First-principles data

Se2 Te1 Zn3 (space group I-4m2) was studied in PBEsol (remark: doubtful), where its static k value equals 11. Within r2SCAN, ordered Rb2Se0.5Te0.5 (space group R-3m) is found to have a static k value of 6. Ba2SiS4 (space group Ama2) was studied in PBEsol, where its static k value equals 12. MgLuAlO4 (space group Imma) (+1% uniaxial strain along [010]) was studied in r2SCAN, where its static k value equals 12. Within PBEsol, Cu2Al2SeSTe2 (space group C2) (-1.5% uniaxial strain along [010]) (remark: doubtful) is found to have a static k value of 11. Ag3 Al1 Ga2 O6 (space group C2/m) (-1% uniaxial strain along [001]) was studied in r2SCAN, where its static k value equals 10. Within PBEsol, Mg2 Se1 Te3 Zn2 (space group P-4m2) is found to have a static k value of 10. Cu1 K1 Se1 (space group Cmcm) was studied in PBEsol, where its static k value equals 6. Ag2 F6 Rb1 Rh1 (space group R-3) was studied in PBEsol, where its static k value equals 7. Within r2SCAN, B2 Cs1 Nb1 O6 (space group R-3m) is found to have a static k value of 11. O4 Se1 Sr1 (space group I41/a) was studied in PBEsol, where its static k value equals 10. Within GAM, Br1 Ca4 Cl1 P2 (space group P2/m) is found to have a static k value of 17. BeCdSe2 (space group Cm) was studied in PBEsol, where its static k value equals 10. Within LDA, 3R-CuGaO2 (+1.6% uniaxial strain along [0001]) is found to have a static k value of 11. In2Ga4AlP7 (space group Imm2) (+1% uniaxial strain along [100]) was studied in r2SCAN, where its static k value equals 12. γ-TaNO (-2.4% biaxial strain in the (100) plane) was studied in r2SCAN, where its static k value equals 31.